Computed values

At the scalar-relativistic LDA level, an isolated pair of neutral K and Cr atoms (lowest electronic state found, classical scattering by the repulsive part of the potential, by centre-of-mass energy) (remark: not checked against measurements) shows a momentum-transfer cross section (at 100 eV) of 3.20 Å², a momentum-transfer cross section (at 300 eV) of 1.85 Å², a momentum-transfer cross section (at 1000 eV) of 0.953 Å² and a momentum-transfer cross section (at 3000 eV) of 0.445 Å².

According to r2SCAN, cubic Li₂PtGa [F-43m] (geometry optimized at the r²SCAN level) has a mean Fermi velocity of 10.0 ×10⁵ m/s.

At the PBE0-D3(BJ)//ωB97X-D3(BJ) level, the gas-phase dissociative electron attachment e⁻ + Sn(allyl)Cl3 → Sn(allyl)Cl2⁻ + Cl (remark: not checked against measurements) shows a thermochemical threshold energy at 0 K of 0.44 eV.

At the rev-vdW-DF2//r2SCAN+rVV10 level, the reaction [C2F3O2]* + Ru(tmm)(CO)3 → [C2F3O2]Ru(tmm)(CO)2* + CO (Ru(tmm)(CO)3 = tricarbonyl(trimethylenemethane)ruthenium) at a full inhibitor layer of CF3COOH (bound by CF3COOH → C2O2F3* + ½ H2; 6.1 per nm²) on clean Cu(111) surface (1.48 nm² supercell) (remark: not checked against measurements) shows a reaction energy (from the separated reactants to the adsorbed products) of 2.26 eV and a reaction energy (from the separated reactants to the separated products) of 2.38 eV.

According to r2SCAN-D4/SMD//B3LYP-D4, aq. Br₂ oxidation of GaCl₂(H₂O)-SbH₂ (Ga-Sb bond, GaSb cluster model) (stepwise oxidation mechanism, 3 additional explicit waters, etchant concentration 1 mol/L) (remark: this method missed its lab check; no saddle was found, so a constrained structure stands in for it; in ωB97M-V/SMD it lies below a neighboring minimum, so is no barrier from that side; includes the metal's uptake of water; the metal may hold too few waters) has a Gibbs energy of the first transition state relative to the separated reactants (Sb-Br forms and Br-Br breaks, 25 °C) of 9.1 kJ/mol.

At the r2SCAN level, Y-doped tetragonal (P42/nmc) ZrO₂ with Y on 18.8% of cation sites and compensating vacancies on 4.69% of O sites (no applied stress, one SQS realization with cell contents Zr₂₆Y₆O₆₁) (remark: the tetragonal cell has distorted in this method; nearer to cubic than to tetragonal) shows a shortest edge of the pseudocubic cell of 5.156 Å, a middle edge of the pseudocubic cell of 5.158 Å and a longest edge of the pseudocubic cell of 5.163 Å.

According to r2SCAN, Al on Si's site next to C on Si's site in β-Si3N4 [P63/m] (charge 0, C1 symmetry, local vibrational mode: the 3rd highest of 3, mostly of atoms other than the defect's C, in a phonon gap) (remark: its lab check passed, but had no case like this; may lie within the host's longitudinal optical band) has a harmonic wavenumber of 760 cm-1 and a harmonic wavenumber (¹³C in place of ¹²C at the defect's C) of 759 cm-1.

At the r2SCAN+rVV10//rev-vdW-DF2 level, the reaction Rh(CH2CHCH2)(CO)2(g) + 3 (CH3)2NNH2(g) → Rh(s) + 3 CH3NCH2(g) + 3 HCN(g) + 2 CO(g) + 11/2 H2(g) (remark: this method missed its lab check, putting depositions too far uphill) shows an electronic reaction energy of 7.50 eV, a reaction free energy with each gas at 1 bar (200 °C) of -0.49 eV, a reaction free energy with each gas at 1 bar (300 °C) of -1.81 eV and a reaction free energy with each gas at 1 bar (400 °C) of -3.15 eV.

According to r2SCAN, wz-AlN with a cation-site In concentration of 33.3% ((0001) film, biaxial strain ε = -2%, one quasi-random cation arrangement in an Al₃₂In₁₆N₄₈ cell) (remark: the same calculation in HSE06 missed its lab check) has a calculated band gap (counting any defect levels) of 2.47 eV.

At the PBEsol on r2SCAN+rVV10 geometries level, H-doped perovskite BaTiO₃ (2 interstitial H, 1 Ba-site vacancy in 8 formula units) (zero-stress geometry in P1, lowest-energy atomic arrangement found, axes chosen so that a_pc ≤ b_pc ≤ c_pc) (remark: this method missed its lab check) shows an optical permittivity along a of 5.89, an optical permittivity along b of 5.48 and an optical permittivity along c of 5.42.

According to r2SCAN, InGaZnO₄ in the R3m structure with 11.1% Nb occupancy of the Ga positions (dopant density 1.4×10²¹ cm⁻³) (gallium and zinc occupying different crystal layers, neutral dopant superlattice, r2SCAN cell parameters of the undoped host, site symmetry m (C_s), SOC excluded) (remark: the same calculation in HSE06 missed its lab check; another form is close in energy, and other methods may prefer it) has a calculated change in the band gap on doping (between the host-like band edges) of 0.110 eV.

At the ωB97M-V//ωB97X-D3(BJ) level, the gas-phase dissociative electron attachment e⁻ + Hdmap → CH2NMe2⁻ + CH3CHOH (parent molecule: 1-dimethylamino-2-propanol) (remark: not checked against measurements) shows a thermochemical threshold energy at 0 K of 3.67 eV.

According to r2SCAN with a full core hole, an O atom (neighbours Zn at 1.95 Å (which has 4 O), In at 2.09 Å (5 O), In at 2.15 Å (6 O), Zn at 2.31 Å (5 O)) in amorphous In-Ga-Zn oxide (In:Ga:Zn = 1:1:4) (defect-free, quenched sample 1, 1 eV broadening, energy scale calibrated to ZnO's measured peak) (remark: such values missed their lab check; a learned potential made the glass) has an onset of the O K-edge absorption (where the cross-section reaches 0.25 Mb) of 531.80 eV, a centroid of the O K-edge absorption (over 528 to 548 eV) of 538.26 eV, a peak energy of the O K-edge absorption (1st of 4 peaks) of 534.1 eV, a peak energy of the O K-edge absorption (2nd of 4 peaks) of 536.2 eV, a peak energy of the O K-edge absorption (3rd of 4 peaks) of 543.8 eV and a peak energy of the O K-edge absorption (4th of 4 peaks) of 547.0 eV.

According to HISS, a Si dangling-bond site (backing atoms Si, Si, O) with incorporated hydrogen in the vicinity of the interface of Al₂O₃ with (001)-oriented Si (in the silicon, 0.6 Å away from interface 1 with Al₂O₃, top (001) face) (remark: one site in one model; a lower structure may be missing; the same calculation in HSE06 missed its lab check) has a passivation reaction energy (negative if exothermic) exchanging atoms with H2 molecules (Fermi level at mid-gap of Si) of -1.26 eV.

According to r2SCAN, orthorhombic Lu₂AlSi₂ [Immm] (structure optimized with r2SCAN, axes chosen so that c > b > a) has a ballistic conductance per area (across the (001) plane) of 0.333 ×10¹⁵ S/m², a ballistic conductance per area (across the (100) plane) of 0.444 ×10¹⁵ S/m², a ballistic conductance per area (across the (010) plane) of 0.660 ×10¹⁵ S/m², a ballistic conductance per area (across the (110) plane) of 0.535 ×10¹⁵ S/m², a ballistic conductance per area (across the (101) plane) of 0.434 ×10¹⁵ S/m² and a ballistic conductance per area (across the (011) plane) of 0.592 ×10¹⁵ S/m².

At the transition-state theory on r2SCAN+rVV10 level, 1,2,4-triazole adsorbed on amorphous SiO₂ with a methylated surface, used as a model of SiOCH, having 2.8 Si-CH₃ and 1.4 OH per square nanometer (supercell area 1.45 nm², p_gas = 10 Pa) (remark: not checked against measurements; one patch of a glass that a learned potential made; the slab may have a lower form) shows a log10 of the equilibrium fractional coverage by the intact molecule, ignoring reactions (250 °C) of -4.2.

According to r2SCAN-D4/SMD//B3LYP-D4, the aq. reaction producing SiH₃(OH) + Si(OH)₄ from H₂O + Si(OH)₃(OSiH₃) (pure water as a continuum only, non-dissociated solutes at 1 mol/L) (remark: checked against only a few measurements) has a Gibbs energy of reaction at 25 °C of 3.9 kJ/mol.

According to r2SCAN-D4//ωB97X-D3(BJ), the gas-phase electron-impact dissociative ionization e + As₂H₄ → AsH₂AsH⁺ + H + 2e (parent molecule: diarsane) has a thermochemical threshold energy at 0 K of 11.19 eV.

At the RPBE//rev-vdW-DF2 level, an adlayer of AlCl on Pt(111) (1.29 nm² cell) (remark: not checked against measurements) shows a mean adsorption energy per adsorbate (negative if bound) (12.4 per nm²) of -1.90 eV.

According to RPBE on r2SCAN+rVV10 geometries, one tin atom on an unsupported hexagonal BN monolayer with a 21.8° tilt boundary of five- and seven-membered rings, with N-N bonds (remark: the same calculation in r2SCAN+rVV10 missed its lab check) has a binding energy (at its deepest site, against the free atom, positive if bound) of 1.62 eV, an energy relative to the free atom (at the transition state for passing through) of 2.31 eV, an energy relative to an adatom on the pristine sheet (at its deepest site) of -1.58 eV and an energy relative to an adatom on the pristine sheet (at the transition state for passing through) of 2.36 eV.

At the HSE06 on r2SCAN geometries level, an In atom (bonded to 5 O at 2.03 to 2.44 Å) in amorphous oxide with a metal composition of In:Ga:Zn = 3:2:1 (non-defective cell, melt-quench realization 2) (remark: such values missed their lab check, which had only other elements; a learned potential made the glass) shows a quadrupole coupling C_Q of ¹¹⁵In of -285 MHz.

According to HSE06, the complex formed by substitutional carbon on the oxygen site and a vacant oxygen site (CO–VO) in alpha-Al₂O₃ (energetically preferred configuration in each charge state) (remark: not checked against measurements) has a change in formation energy at a hydrostatic volume change of -1.5% (charge +2, Fermi level at the valence band top) of 102 meV, a change in formation energy at a hydrostatic volume change of +1.5% (charge +2, Fermi level at the valence band top) of -111 meV, a change in formation energy at -2% biaxial strain in the (001) plane (charge +2, Fermi level at the valence band top) of 495 meV, a change in formation energy at +2% biaxial strain in the (001) plane (charge +2, Fermi level at the valence band top) of -145 meV, a change in formation energy at -1% strain under uniaxial stress along [100] in the most favourable orientation (charge +2, Fermi level at the valence band top) of 42 meV and a change in formation energy at +1% strain under uniaxial stress along [100] in the most favourable orientation (charge +2, Fermi level at the valence band top) of -85 meV.

According to r2SCAN+rVV10//rev-vdW-DF2, bond scission in Ta(HBr)(NH)* to give Ta(NH)* and HBr* on the N-terminated ε-TaN(10-11) slab (remark: the same calculation in rev-vdW-DF2 missed its lab check) has an activation barrier from the adsorbed reactant of 0.16 eV.

According to r2SCAN, Al [Fm-3m] (in compression along [111], other stresses relaxed) (remark: past the first instability in r2SCAN) has a distance between the Al-Al neighbours that the load stretches most (at 14% compressive strain) of 3.033 Å, a distance between the Al-Al neighbours that the load stretches most (at 15% compressive strain) of 3.068 Å and a distance between the Al-Al neighbours that the load stretches most (at 16% compressive strain) of 3.107 Å.

At the transition-state theory with Eckart tunneling on PW6B95-D3(BJ)//ωB97X-D3(BJ) level, the gas-phase ligand exchange Ir(MeCp)(chd) + AlCl3 → Ir(chd)Cl + Al(MeCp)Cl2 (chd: 1,3-cyclohexadiene) (remark: not checked against measurements; in ωB97M-V at 300 °C it's limited by the products' separation, so only an upper bound) shows a log10 of the rate constant in cm³ molecule⁻¹ s⁻¹ (100 °C, high-pressure limit) of -27.6, a log10 of the rate constant in cm³ molecule⁻¹ s⁻¹ (200 °C, high-pressure limit) of -23.4, a log10 of the rate constant in cm³ molecule⁻¹ s⁻¹ (300 °C, high-pressure limit) of -20.8 and a log10 of the rate constant in cm³ molecule⁻¹ s⁻¹ (400 °C, high-pressure limit) of -18.9.

According to ωB97X-D3(BJ), gaseous WHF⁺ (quartet, cation of: fluorohydridotungsten) has a harmonic wavenumber (mode 1 of 3 in ascending order) of 523 cm-1, a harmonic wavenumber (mode 2 of 3 in ascending order) of 797 cm-1 and a harmonic wavenumber (mode 3 of 3 in ascending order) of 2108 cm-1.

At the RPBE-D3//r2SCAN+rVV10 level, HfBr₄ adsorbed on 4H-SiC(0001) with monolayer OH termination of the top Si atoms (intact molecule, surface coverage 1.02 nm^-2) (remark: not checked against measurements; an idealized termination) shows an adsorption energy (negative if bound) of -0.34 eV.

According to HSE06, the complex formed by the hydrogen interstitial and the hydrogen interstitial (Hᵢ–Hᵢ) in rutile TiO₂ (charge 0, spin 1, about C1 symmetry, nucleus: Ti with 6 O at 1.99 to 2.04 Å, 5.46 Å from the atom with the most spin) (remark: not checked against measurements) has a quadrupole coupling eQVzz/h of ⁴⁷Ti of 30.5 MHz and a field-gradient asymmetry η of 0.10.

According to r2SCAN+rVV10, an isolated Mo adatom on Mo(110) biaxially compressed by 1.5% has a distance to the nearest Mo atom (at the easiest hop's saddle) of 2.34 Å, a height above the clean surface's outermost atom (at the easiest hop's saddle) of 1.85 Å, a Bader charge (at the easiest hop's saddle) of -0.05 e and a magnitude of its Hirshfeld spin moment (at the easiest hop's saddle) of 0.00 μB.

According to TASK on r2SCAN geometries, heavily carbon-doped InP (F-43m, 1.2×10²¹ dopant atoms/cm³ on 6.25% of the phosphorus sites) (without spin-orbit coupling, r2SCAN+rVV10 cell size and shape kept as before doping, periodically spaced neutral dopants) (remark: not checked against measurements) has a shift of the valence band edge on doping (aligned at the host's cores) of 0.088 eV, a spectral weight kept by the valence band edge of 98 %, a share of the valence band edge on C of 5.4 %, a shift of the conduction band edge on doping (aligned at the host's cores) of -0.174 eV, a spectral weight kept by the conduction band edge of 94 % and a share of the conduction band edge on C of 5.4 %.

At the rev-vdW-DF2 with spin-orbit coupling level, a stack of α-In2Se3-type Ga2Se3 (fourfold side down), α-In2Se3-type Ga2Se3 (fourfold side up) and α-In2Se3-type Ga2Se3 (fourfold side up) (bottom to top) in AbBcA BaCcB CbAaC stacking (sites labeled bottom to top, uppercase for anions and lowercase for cations) (remark: not checked against measurements; rough, as the gap is nearly or fully closed) shows a share of the conduction band minimum on layer 2 from the bottom of 12 % and a share of the conduction band minimum on layer 3 from the bottom of 86 %.

At the B3LYP-D4/C-PCM level, the intermediate in the aqueous cleavage of the Si-O bond of Si(OH)F2-OH by OH⁻ (3 further explicit waters, etchant at 1 mol/L, associative path; at this point: adduct) shows a Si-O distance (bond to the leaving group) of 1.685 Å.